Relaxed structures from a DFT study of the gas-phase abstraction Cu(Me-amd) + NH2 → Cu(CH3NC(CH3)NCH2) + NH3; Me-amd: N,N'-dimethylacetamidinate

They can include metastable forms and fragments. Learned potentials proposed many of the starting structures.

The reactants' complex (4 C, 1 Cu, 11 H and 3 N atoms, doublet), relaxed in ωB97X-D3(BJ):
19
pbc="F F F"
Cu 0.401 0.32 1.738
C -1.475 -1.961 0.315
H -1.696 -2.356 1.317
H -1.031 -2.788 -0.27
H -2.444 -1.699 -0.151
N -0.591 -0.828 0.445
C -0.134 -0.115 -0.573
C -0.454 -0.357 -2.024
H -0.939 0.534 -2.453
H -1.115 -1.221 -2.164
H 0.476 -0.525 -2.589
N 0.656 0.866 -0.16
C 1.29 1.8 -1.056
H 1.884 2.516 -0.471
H 1.978 1.308 -1.77
H 0.561 2.386 -1.649
N 0.792 0.638 3.459
H 1.567 0.24 3.973
H 0.273 1.242 4.083
